Simulation summary

[LAK on r2SCAN geometries] a-InGaZnO4 model prepared by cooling at 270 K/ps, O atom (bonded to 1 In, 1 Ga and 1 Zn; 2.97 Å from the defect) at interstitial H (charge +1; as a hydroxyl; nearest metals Zn at 2.5 Å, Ga at 2.6 Å, In at 2.6 Å, Zn at 2.9 Å and In at 3.1 Å) (remark: such values missed their lab check; a learned potential made the glass): oxygen-17 quadrupolar coupling C_Q = -3.52 MHz